Formula, Symmetry, Functional, Remark, Highest Γ-point phonon frequency [cm-1]
ScAsO₄ (scandium orthoarsenate), Cmcm, DFT-r2SCAN, without LO-TO splitting, 922